Simulation summary

[r2SCAN+D4] trigonal Cd3Zn5S6Te2 (P3m1), P substitutional on S (site 2 of 6), 1 out of 18 (remark: doubtful): total magnetic moment per cell = 0.000 μ_B, largest on-site spin moment = 0.000 μ_B
[SCAN+rVV10] LaBrI2, Se substituting for Br in a sheet, 1 in 8: total magnetic moment per cell = 1 μ_B
[r2SCAN+rVV10] tetragonal CaRuO4 (I41/amd), neutral H at an interstitial site, 48-atom supercell: total magnetic moment per cell = 1 μ_B, largest on-site spin moment = 0.891 μ_B
[DFT-r2SCAN] Ni2GeO4 (Fd-3m), Co substituting for Ge, 1 in 8 (remark: doubtful: the run may have ended in a false, metastable or unconverged electronic or spin state): total magnetic moment per cell = 33 μ_B, largest on-site spin moment = 2.161 μ_B
[TASK] cubic Np4SO3 (Pm-3m), Ta substitutional on Np (next to 4 O and 2 S), x_Ta = 25%: total magnetic moment per cell = 11.99 μ_B, largest on-site spin moment = 4.203 μ_B
[vdW-DF-C09] thortveitite (Sc2Si2O7), Mn substitutional on Sc, 1 out of 6: total magnetic moment per cell = 4 μ_B, largest on-site spin moment = 3.596 μ_B
[DFT-PBEsol] monoclinic MgLa2TiO6 (C2/m), neutral Mg antisite on the La site, 30-atom supercell: total magnetic moment per cell = 1 μ_B, largest on-site spin moment = 0.362 μ_B
[DFT-PBEsol] tetragonal GdVO4 (I41/amd), Ti substitutional on Gd, 1 out of 6: total magnetic moment per cell = 36 μ_B, largest on-site spin moment = 6.876 μ_B
[TASK] Cs3HSe2O8 phase III, P substitutional on O (site 2 of 3), x_P = 12.5%: total magnetic moment per cell = 0.999 μ_B, largest on-site spin moment = 0.450 μ_B
[r2SCAN+rVV10] zircon ScVO4, Li substitutional on vanadium, 1 out of 8: total magnetic moment per cell = 4 μ_B, largest on-site spin moment = 0.799 μ_B
[DFT-PBEsol] Cu2CdSnTe4 (I-42m), Cr substituting for Cu, 1 in 8 (remark: doubtful: the moment doesn't fit the electron count, so bands are partly filled on this k-mesh): total magnetic moment per cell = 4.618 μ_B, largest on-site spin moment = 3.738 μ_B
[DFT-PBEsol] monoclinic MgWO4, Zn substitutional on W, 1 out of 4: total magnetic moment per cell = 4 μ_B, largest on-site spin moment = 0.850 μ_B
[DFT-PBEsol] trigonal MgZn2O3 (P-3m1), neutral Mg monovacancy, 24-atom supercell (remark: doubtful): total magnetic moment per cell = 0.366 μ_B, largest on-site spin moment = 0.041 μ_B
[DFT (LDA)] Mo4S5Te3 (Pm), neutral Mo-on-Te antisite (site 1 of 3), 24-atom cell: total magnetic moment per cell = 2 μ_B, largest on-site spin moment = 1.866 μ_B
[r2SCAN+rVV10] NbMn2S6, As substitutional on S (next to 1 Mn and 2 Nb) in a sheet, 1 out of 18 (remark: doubtful): total magnetic moment per cell = 16.5 μ_B
[DFT-PBEsol] β-MgMoO4 (C2/m), Ni substitutional on Mo (site 2 of 2), 1 out of 4: total magnetic moment per cell = 4 μ_B, largest on-site spin moment = 1.371 μ_B
[r2SCAN+D3(BJ)] trigonal Hf2TiSiC4 (P3m1), Sc substitutional on Ti, 1 out of 4 (remark: doubtful: the moment doesn't fit the electron count, so bands are partly filled on this k-mesh): total magnetic moment per cell = 0.875 μ_B, largest on-site spin moment = 0.101 μ_B
[DFT-PBEsol] orthorhombic HfPtSi (Pnma), Mn substitutional on Si, 1 out of 8 (remark: doubtful): total magnetic moment per cell = 2.923 μ_B
[DFT-HSE06] orthorhombic Ti2OF5 (Imm2), Sc substitutional on Ti, 1 out of 8: total magnetic moment per cell = 3 μ_B
[DFT-PBEsol] wolframite-type ScTaO4, Ir substitutional on Ta, x_Ir = 25%: total magnetic moment per cell = 2 μ_B
[TASK] rhombohedral AgTaO3 (R-3c), Zr substitutional on Ta, 1 out of 8 (remark: doubtful: the moment doesn't fit the electron count, so bands are partly filled on this k-mesh): total magnetic moment per cell = 0.563 μ_B, largest on-site spin moment = 0.042 μ_B
[r2SCAN+rVV10] rhombohedral Ga4BNP4 (R3m), Pb substitutional on Ga (site 4 of 4), 1 out of 12 (remark: doubtful: the moment doesn't fit the electron count, so bands are partly filled on this k-mesh): total magnetic moment per cell = 0.750 μ_B, largest on-site spin moment = 0.152 μ_B
[PBEsol+SOC] trirutile MgTa2O6, Co substitutional on Mg, 1 out of 4: total magnetic moment per cell = 2.997 μ_B, largest on-site spin moment = 2.559 μ_B, magnitude of the largest atomic orbital magnetic moment = 0.203 μ_B
[DFT-PBEsol] cubic SrCaGe (F-43m), Lu substitutional on Ca, 1 out of 8 (remark: doubtful: the moment doesn't fit the electron count, so bands are partly filled on this k-mesh): total magnetic moment per cell = 0.778 μ_B, largest on-site spin moment = 0.016 μ_B